Computed values

## vitreous SnO₂, reaction Sn-O + NH3 → Sn-NH2 + H-O of one molecule with one Sn-O bond, at one 2.04 Å Sn–O bond picked for a low product, with the attacked Sn bonded to 6 O, and the leaving O to 2 Sn at 141° to the bond, with the molecule next to it before reaction
r2SCAN+rVV10 results
remark: a learned potential made the glass; other bonds change too
atoms-in-molecules (AIM) charge on the Sn undergoing attack: 2.54 e
Bader effective charge of the departing O atom: -1.28 e
QTAIM charge of the molecule's N atom: -1.38 e
Bader charge on the transferred H atom: 0.54 e